Simulation summary

Crystal, Space group, System, Theory, Result
Cu2HgSnTeSe3, Cm, -, GW (G0W0@HSE06), calculated band gap 0.37 eV
Y2CoAuAl4, Amm2, 197Au Mössbauer spectrum, r2SCAN, quadrupole splitting (Au) 1.66 mm/s; field gradient Vzz (Au) 15.4 ×10²¹ V/m²; field gradient's asymmetry (Au) 0.30
tetragonal CrIr2Pt, P4/mmm, -, r²SCAN + spin-orbit coupling, magnetic anisotropy constant -0.71 MJ/m³; magnetic anisotropy energy -0.25 meV per magnetic atom
orthorhombic LuPt, Pnma, -, r2SCAN, field gradient Vzz (Pt) 16.3 ×10²¹ V/m²; field gradient's asymmetry (Pt) 0.90
hexagonal Hg2IKO2, P6_222, -, r²SCAN+rVV10, field gradient Vzz (Hg) -63.4 ×10²¹ V/m²; field gradient's asymmetry (Hg) 0.05; quadrupole coupling size (Hg) 594 MHz; highest NQR line (Hg) 297 MHz
monoclinic C11H10N2O3, P2_1/m, -, r²SCAN+rVV10 shifted to the HSE06 gap, Abbe number 9.4
monoclinic AuBr2ClK4, P2/m, Au-197 Mossbauer data, r²SCAN+rVV10, quadrupole splitting (Au) 0.17 mm/s; field gradient Vzz (Au) 1.61 ×10²¹ V/m²; field gradient's asymmetry (Au) 0.25
tetragonal indium sulfide, I4_1/amd, "Fe_In defect, Wyck. 16h, x/a = 0, y/b = 0.02, z/c = 0.67", r²SCAN with HSE06 band edges, transition level above valence band (0/-1) 1.54 eV; transition level below conduction band (0/-1) 0.32 eV